Within r2SCAN, BaB2O4 in R3c (remark: signs depend on the cell's orientation) is found to have an electronic contribution to the electro-optic coefficient r22 of 1.24 pm/V, an electronic contribution to the electro-optic coefficient r51 of -0.02 pm/V, an electronic contribution to the electro-optic coefficient r13 of -0.02 pm/V and an electronic contribution to the electro-optic coefficient r33 of 0.05 pm/V.
Ca2BiO2(AsO4) in Cmc2_1 was studied in r2SCAN (remark: signs depend on the cell's orientation), where its electronic contribution to the electro-optic coefficient r13 equals 0.26 pm/V, its electronic contribution to the electro-optic coefficient r23 equals 0.12 pm/V, its electronic contribution to the electro-optic coefficient r51 equals 0.22 pm/V, its electronic contribution to the electro-optic coefficient r33 equals -0.23 pm/V and its electronic contribution to the electro-optic coefficient r42 equals 0.10 pm/V.